Computed values

r2SCAN meta-GGA predicts that Nd3CuGeS7 (P63) (temperature: 600 K) has a lattice thermal conductivity within one 100 nm grain (a) of 0.91 W/(m K), a lattice thermal conductivity within one 100 nm grain (b) of 0.91 W/(m K) and a lattice thermal conductivity within one 100 nm grain (c) of 1.2 W/(m K).
r2SCAN meta-GGA gives Sc2In4O9 (P-3c1) (temperature: 300 K) a lattice thermal conductivity within one 100 nm grain (a) of 5.2 W/(m K), a lattice thermal conductivity within one 100 nm grain (b) of 5.2 W/(m K) and a lattice thermal conductivity within one 100 nm grain (c) of 4.9 W/(m K).
r²SCAN+U gives Cr(SO4)F (C2/c) (at 600 K) a lattice thermal conductivity within one 100 nm grain (a) of 3.4 W/(m K), a lattice thermal conductivity within one 100 nm grain (b) of 1.4 W/(m K) and a lattice thermal conductivity within one 100 nm grain (c) of 3.1 W/(m K).
r2SCAN meta-GGA gives schiavinatoite (NbBO4) (temperature: 600 K) a lattice thermal conductivity within one 100 nm grain (a) of 9.9 W/(m K), a lattice thermal conductivity within one 100 nm grain (b) of 9.9 W/(m K) and a lattice thermal conductivity within one 100 nm grain (c) of 12 W/(m K).
r²SCAN+rVV10 gives Al2BiAs (I-42d) (temperature: 600 K) a lattice thermal conductivity within one 100 nm grain (a) of 3.7 W/(m K), a lattice thermal conductivity within one 100 nm grain (b) of 3.7 W/(m K) and a lattice thermal conductivity within one 100 nm grain (c) of 3.2 W/(m K).
r2SCAN meta-GGA gives CaMgSe2 (R-3m) (temperature: 300 K) a lattice thermal conductivity within one 100 nm grain (a) of 4.2 W/(m K), a lattice thermal conductivity within one 100 nm grain (b) of 4.2 W/(m K) and a lattice thermal conductivity within one 100 nm grain (c) of 4.5 W/(m K).
r2SCAN meta-GGA predicts that SrBe3O4 (P-62c) (temperature: 300 K) has a lattice thermal conductivity within one 100 nm grain (a) of 7.7 W/(m K), a lattice thermal conductivity within one 100 nm grain (b) of 7.7 W/(m K) and a lattice thermal conductivity within one 100 nm grain (c) of 7.2 W/(m K).
r2SCAN meta-GGA gives ZnHfN2 (P3m1) (temperature: 300 K) a lattice thermal conductivity within one 100 nm grain (a) of 6.8 W/(m K), a lattice thermal conductivity within one 100 nm grain (b) of 6.8 W/(m K) and a lattice thermal conductivity within one 100 nm grain (c) of 3.3 W/(m K).
r2SCAN meta-GGA gives zirconium tetrafluoride (P21/c) (temperature: 600 K) a lattice thermal conductivity within one 100 nm grain (a) of 2.4 W/(m K), a lattice thermal conductivity within one 100 nm grain (b) of 2.3 W/(m K) and a lattice thermal conductivity within one 100 nm grain (c) of 2.0 W/(m K).
r²SCAN+rVV10 gives CdAlBiTe (R3m) (at 300 K) a lattice thermal conductivity within one 100 nm grain (a) of 3.4 W/(m K), a lattice thermal conductivity within one 100 nm grain (b) of 3.4 W/(m K) and a lattice thermal conductivity within one 100 nm grain (c) of 2.5 W/(m K).
r²SCAN+rVV10 predicts that defect chalcopyrite zinc indium telluride (temperature: 600 K) has a lattice thermal conductivity within one 100 nm grain (a) of 1.2 W/(m K), a lattice thermal conductivity within one 100 nm grain (b) of 1.2 W/(m K) and a lattice thermal conductivity within one 100 nm grain (c) of 1.1 W/(m K).
r2SCAN meta-GGA predicts that BaNb8O14 (Pbam) (temperature: 600 K) has a lattice thermal conductivity within one 100 nm grain (a) of 1.9 W/(m K), a lattice thermal conductivity within one 100 nm grain (b) of 2.5 W/(m K) and a lattice thermal conductivity within one 100 nm grain (c) of 3.1 W/(m K).
r2SCAN meta-GGA gives Cu2Al2TeS3 (C2) (at 600 K) a lattice thermal conductivity within one 100 nm grain (a) of 1.6 W/(m K), a lattice thermal conductivity within one 100 nm grain (b) of 1.4 W/(m K) and a lattice thermal conductivity within one 100 nm grain (c) of 1.5 W/(m K).
r²SCAN+U predicts that Ba2CrO4 (P21/c) (temperature: 300 K) has a lattice thermal conductivity within one 100 nm grain (a) of 0.79 W/(m K), a lattice thermal conductivity within one 100 nm grain (b) of 1.1 W/(m K) and a lattice thermal conductivity within one 100 nm grain (c) of 0.72 W/(m K).
r2SCAN meta-GGA gives orthorhombic LGSe (temperature: 300 K) a lattice thermal conductivity within one 100 nm grain (a) of 3.7 W/(m K), a lattice thermal conductivity within one 100 nm grain (b) of 3.3 W/(m K) and a lattice thermal conductivity within one 100 nm grain (c) of 3.9 W/(m K).
r2SCAN meta-GGA predicts that tetragonal inverse spinel zinc germanate (temperature: 300 K) has a lattice thermal conductivity within one 100 nm grain (a) of 4.8 W/(m K), a lattice thermal conductivity within one 100 nm grain (b) of 4.8 W/(m K) and a lattice thermal conductivity within one 100 nm grain (c) of 5.3 W/(m K).
r²SCAN+rVV10 predicts that GaSe (P-6m2) (at 300 K) has a lattice thermal conductivity within one 100 nm grain (a) of 12 W/(m K), a lattice thermal conductivity within one 100 nm grain (b) of 12 W/(m K) and a lattice thermal conductivity within one 100 nm grain (c) of 0.73 W/(m K).
r²SCAN+rVV10 predicts that Cs2SrCd2Te4 (C2/m) (at 300 K) has a lattice thermal conductivity within one 100 nm grain (a) of 0.56 W/(m K), a lattice thermal conductivity within one 100 nm grain (b) of 0.97 W/(m K) and a lattice thermal conductivity within one 100 nm grain (c) of 0.48 W/(m K).
r²SCAN+rVV10 gives BaSrMgSb2 (Cmc21) (temperature: 600 K) a lattice thermal conductivity within one 100 nm grain (a) of 1.0 W/(m K), a lattice thermal conductivity within one 100 nm grain (b) of 0.63 W/(m K) and a lattice thermal conductivity within one 100 nm grain (c) of 0.74 W/(m K).
r²SCAN+rVV10 predicts that ordered W0.75Mo0.25Se0.5S1.5 (P3m1) (temperature: 300 K) has a lattice thermal conductivity within one 100 nm grain (a) of 38 W/(m K), a lattice thermal conductivity within one 100 nm grain (b) of 38 W/(m K) and a lattice thermal conductivity within one 100 nm grain (c) of 0.28 W/(m K).
r2SCAN meta-GGA gives BaB4S7 (Pmn21) (temperature: 300 K) a lattice thermal conductivity within one 100 nm grain (a) of 2.2 W/(m K), a lattice thermal conductivity within one 100 nm grain (b) of 3.9 W/(m K) and a lattice thermal conductivity within one 100 nm grain (c) of 4.1 W/(m K).
r²SCAN+U gives Ba2MnGe2O7 (P-421m) (temperature: 300 K) a lattice thermal conductivity within one 100 nm grain (a) of 1.4 W/(m K), a lattice thermal conductivity within one 100 nm grain (b) of 1.4 W/(m K) and a lattice thermal conductivity within one 100 nm grain (c) of 1.2 W/(m K).
r2SCAN meta-GGA predicts that GaRhS3 (Pnma) (temperature: 300 K) has a lattice thermal conductivity within one 100 nm grain (a) of 3.7 W/(m K), a lattice thermal conductivity within one 100 nm grain (b) of 22 W/(m K) and a lattice thermal conductivity within one 100 nm grain (c) of 4.5 W/(m K).
r2SCAN meta-GGA predicts that InTaO4 (Pnc2) (at 600 K) has a lattice thermal conductivity within one 100 nm grain (a) of 4.4 W/(m K), a lattice thermal conductivity within one 100 nm grain (b) of 3.9 W/(m K) and a lattice thermal conductivity within one 100 nm grain (c) of 3.3 W/(m K).